Simulation summary

Crystal  Space group  Theory  Result
Cs1 I6 Li1 Te1  P312, no. 149  r2SCAN+rVV10  Te-site field-gradient asymmetry parameter 0.00; iodine electric field gradient (Vzz) 61.2 ×10²¹ V/m²; I-site field-gradient asymmetry parameter 0.17; magnitude of CQ(I) 1018 MHz; highest pure quadrupole resonance frequency of iodine 304 MHz
CaMgAg4Ga2  R-3m  r2SCAN  Ga-site field-gradient asymmetry parameter 0.00; magnitude of CQ(Ga) 17.0 MHz; highest pure quadrupole resonance frequency of gallium 8.50 MHz